Crystal & Space group & Case & Theory & Result \\
\hline
Ga3Fe & P4_2/mnm & - & DD-RSH-CAM & calculated largest spacing between adjacent energy levels near the Fermi level 0.594 eV; calculated E_LUMO − E_HOMO 0.594 eV \\
(11-20) Cu2LaSrAs2 surface & P-3m1 & 4.2 Å thick film & r2SCAN & surface formation energy 1.1 J m⁻² \\
Ga8Ni6Mg & R-3 & neutral magnesium-on-gallium antisite (6-fold site), 30-atom supercell, elemental reference states & r2SCAN & energy of formation 0.6 eV \\
Nb3TaBa5O15 & P3m1 & - & PBEsol & average volume per atom 14 Å^3/atom \\
(100) SnInCu2Pd2 surface & I4mm & 5.6 Å thick film & vdW-DF2 & DOS within ~0.2 eV of E_F 0.350 states/eV per atom \\
Ga2Al2NP3 & R3m & neutral Al-on-P antisite (next to 3 Al and 1 Ga), 32-atom cell, from the pure elements & r2SCAN & energy of formation 4.0 eV \\
WIrO5 & Amm2 & chlorine dopant on an oxygen site (next to 2 Ir and 1 W), 1 out of 20 & HSEsol & DOS within ~0.4 eV of E_F 0.151 states/eV per atom \\
TiRuAl2 & F-43m & - & SCAN & calculated energy gap 0.5 eV \\